| formula | space group | functional | mean electron effective mass [electron masses] |
|---|---|---|---|
| Bi2Mg2RbCs | P4mm | DFT (PBEsol) | 0.07 |
| Bi2BeKCs3 | R3m | r2SCAN meta-GGA | 0.27 |
| SnPbK2Sb2 | P3m1 | r2SCAN meta-GGA | 0.17 |
| B3PAsSb | P3m1 | HSE06 hybrid DFT | 0.31 |
| Mg3CaPAsI2 | Pm | DFT (PBEsol) | 0.26 |
| Be2Si2P3Sb | C2 | r2SCAN meta-GGA | 0.29 |
| Al5Sb3Se3 | Pmm2 | r2SCAN meta-GGA | 0.25 |
| NbTaAu2Ag4Se7S | Pm | DFT (PBEsol) | 0.34 |